DFT results

formula & system & method & remark & length of the breaking C-I bond in the transition state [Å] & absolute value of the transition-state imaginary frequency, frozen slab [cm-1] & net charge on the adsorbate at the saddle point (Bader partitioning) [e] & ZPE correction to the forward barrier [eV] \\
\hline
CH$_3$CH$_2$I(ads) → C$_2$H$_5$(ads) + I(ads) on Ru(0001) at a CH$_2$CHCHCH$_2$ precoverage of 2.0 nm⁻² & supercell area of 1.02 nm² & rev-vdW-DF2 & the barrier may be too low, as DFT didn't follow the whole path & 2.87 & 98 & -0.17 & -0.07 \\